Task: estimate the r2SCAN+rVV10 result for trigonal Ba$_{3}$Pb$_{6}$Te$_{2}$Se$_{7}$ (space group P-31m, No. 162).
Answer: formation energy -1.18 eV per atom

Q: What does PBEsol give for W$_{2}$Co$_{3}$Si Laves phase(10-10) (non-spin-polarized)?
A: The surface energy is 3.26 J/m².